First-principles data

K2FeCl2F2 in C2/m was studied in r2SCAN+U, where its Fe–F nearest-neighbor distance equals 1.92 Å, its K–F nearest-neighbor distance equals 2.56 Å and its Fe–Cl nearest-neighbor distance equals 2.64 Å.

Ni3Mn3Te2O16 in Cm was studied in r2SCAN+U, where its computed smallest direct gap equals 0.64 eV and its computed SOC-corrected band gap equals 0.14 eV.